DFT results

Compound	Symmetry	Case	Theory	Remark	Result
cuprite cuprous oxide	-	H at an interstitial site complexed with substitutional Na on the Cu site, charge 0, C1 but nearly Cs symmetry, atom: the defect's H, with 3 Cu and 1 Na as neighbours	DFT (r2SCAN)	-	on-site force constant (stiffest axis, with all other atoms held) 4.98 eV/Å²; on-site force constant (middle axis, with all other atoms held) 2.40 eV/Å²; on-site force constant (softest axis, with all other atoms held) 2.05 eV/Å²; harmonic zero-point energy with H less that with D 49 meV
diamond cubic Si	Fd-3m	Sn on Si's site next to interstitial H, charge +1, Cs symmetry, atom: the defect's H, with 1 Si and 1 Sn as neighbours	DFT (r2SCAN)	-	on-site force constant (stiffest axis, with all other atoms held) 17.0 eV/Å²; on-site force constant (middle axis, with all other atoms held) 1.35 eV/Å²; on-site force constant (softest axis, with all other atoms held) 0.26 eV/Å²; harmonic zero-point energy with H less that with D 53 meV
β-silicon nitride	P6₃/m	H at an interstitial site complexed with substitutional B on the Si site, charge 0, C1 symmetry, atom: the defect's B, with 3 N as neighbours	DFT (r2SCAN)	-	on-site force constant (stiffest axis, with all other atoms held) 37.1 eV/Å²; on-site force constant (middle axis, with all other atoms held) 32.1 eV/Å²; on-site force constant (softest axis, with all other atoms held) 12.3 eV/Å²
alpha-alumina	-	substitutional Si on the Al site complexed with substitutional C on the Al site, charge +2, C3 symmetry, atom: the defect's Si, with 6 O as neighbours	DFT (r2SCAN)	-	on-site force constant (stiffest axis, with all other atoms held) 28.9 eV/Å²; on-site force constant (middle axis, with all other atoms held) 28.9 eV/Å²; on-site force constant (softest axis, with all other atoms held) 23.4 eV/Å²
gallium nitride (GaN)	-	H at an interstitial site complexed with substitutional O on the N site, charge 0, Cs symmetry, atom: the defect's H, with 3 Ga as neighbours	DFT (r2SCAN)	-	on-site force constant (stiffest axis, with all other atoms held) 11.8 eV/Å²; on-site force constant (middle axis, with all other atoms held) 5.90 eV/Å²; on-site force constant (softest axis, with all other atoms held) 4.41 eV/Å²; harmonic zero-point energy with H less that with D 74 meV
m-zirconia	-	O self-interstitial complexed with H at an interstitial site, charge +1, at a 3-fold site of O, C1 symmetry, atom: the defect's O, with 1 O and 2 Zr as neighbours	DFT (r2SCAN)	-	on-site force constant (stiffest axis, with all other atoms held) 25.9 eV/Å²; on-site force constant (middle axis, with all other atoms held) 10.6 eV/Å²; on-site force constant (softest axis, with all other atoms held) 3.31 eV/Å²
baddeleyite-type hafnium oxide	-	H at an interstitial site complexed with substitutional Ba on the Hf site, charge -3, C1 symmetry, atom: the defect's H, with 3 Hf, 4 O and 1 Ba as neighbours	DFT (r2SCAN)	may depend on the cell's size and k-points	on-site force constant (stiffest axis, with all other atoms held) 6.45 eV/Å²; on-site force constant (middle axis, with all other atoms held) 6.01 eV/Å²; on-site force constant (softest axis, with all other atoms held) 3.04 eV/Å²; harmonic zero-point energy with H less that with D 63 meV
IGZO (InGaZnO₄)	P2/m	H at an interstitial site complexed with substitutional Al on the Ga site, Ga and Zn ordered in rows, charge +1, C1 but nearly Cs symmetry, atom: the defect's Al, with 5 O and 1 H as neighbours	DFT (r2SCAN)	-	on-site force constant (stiffest axis, with all other atoms held) 27.5 eV/Å²; on-site force constant (middle axis, with all other atoms held) 24.2 eV/Å²; on-site force constant (softest axis, with all other atoms held) 12.2 eV/Å²
monoclinic gallium oxide	-	substitutional N on the O site complexed with substitutional C on the O site, charge -1, at a 3-fold site of O, C1 but nearly Cs symmetry, atom: the defect's C, with 1 N and 3 Ga as neighbours	DFT (r2SCAN)	-	on-site force constant (stiffest axis, with all other atoms held) 27.3 eV/Å²; on-site force constant (middle axis, with all other atoms held) 25.0 eV/Å²; on-site force constant (softest axis, with all other atoms held) 21.3 eV/Å²
4H-silicon carbide	-	C on the Si site complexed with substitutional As on the Si site, 4H polytype, charge +1, C1 symmetry, atom: the defect's C, with 4 C as neighbours	DFT (r2SCAN)	the defect has a further local mode, which wasn't calculated	on-site force constant (stiffest axis, with all other atoms held) 21.9 eV/Å²; on-site force constant (middle axis, with all other atoms held) 21.3 eV/Å²; on-site force constant (softest axis, with all other atoms held) 21.0 eV/Å²
alpha-quartz SiO2	P3221	C on Si's site next to F on O's site, charge -1, C1 symmetry, atom: the defect's C, with 3 O and 1 Si as neighbours	DFT (r2SCAN)	-	on-site force constant (stiffest axis, with all other atoms held) 36.3 eV/Å²; on-site force constant (middle axis, with all other atoms held) 31.8 eV/Å²; on-site force constant (softest axis, with all other atoms held) 21.3 eV/Å²
disilicon dinitride oxide (Si₂N₂O)	Cmc2₁	substitutional C on the N site, charge 0, C1 symmetry, atom: the defect's C, with 3 Si as neighbours	DFT (r2SCAN)	-	on-site force constant (stiffest axis, with all other atoms held) 37.8 eV/Å²; on-site force constant (middle axis, with all other atoms held) 36.2 eV/Å²; on-site force constant (softest axis, with all other atoms held) 8.43 eV/Å²
zircon-type hafnium silicate	-	H at an interstitial site complexed with substitutional P on the Si site, charge 0, Cs symmetry, atom: the defect's H, with 1 P as neighbours	DFT (r2SCAN)	-	on-site force constant (stiffest axis, with all other atoms held) 24.9 eV/Å²; on-site force constant (middle axis, with all other atoms held) 8.30 eV/Å²; on-site force constant (softest axis, with all other atoms held) 4.11 eV/Å²; harmonic zero-point energy with H less that with D 91 meV
diamond (carbon)	-	H at an interstitial site, charge 0, D3d symmetry, atom: the defect's H, with 2 C as neighbours	DFT (r2SCAN)	-	on-site force constant (stiffest axis, with all other atoms held) 26.1 eV/Å²; on-site force constant (middle axis, with all other atoms held) 4.09 eV/Å²; on-site force constant (softest axis, with all other atoms held) 4.05 eV/Å²; harmonic zero-point energy with H less that with D 85 meV
diamond-cubic Ge	Fd-3m	interstitial H, at the measured lattice, charge -1, C3v symmetry, atom: the defect's H, with 1 Ge as neighbours	DFT (r2SCAN)	the cell may be too small	on-site force constant (stiffest axis, with all other atoms held) 7.51 eV/Å²; on-site force constant (middle axis, with all other atoms held) 2.04 eV/Å²; on-site force constant (softest axis, with all other atoms held) 2.04 eV/Å²; harmonic zero-point energy with H less that with D 53 meV
cubic scandium oxide	-	H at an interstitial site, charge +1, C1 symmetry, atom: the defect's H, with 1 O and 1 Sc as neighbours	DFT (r2SCAN)	-	on-site force constant (stiffest axis, with all other atoms held) 33.1 eV/Å²; on-site force constant (middle axis, with all other atoms held) 4.27 eV/Å²; on-site force constant (softest axis, with all other atoms held) 2.70 eV/Å²; harmonic zero-point energy with H less that with D 87 meV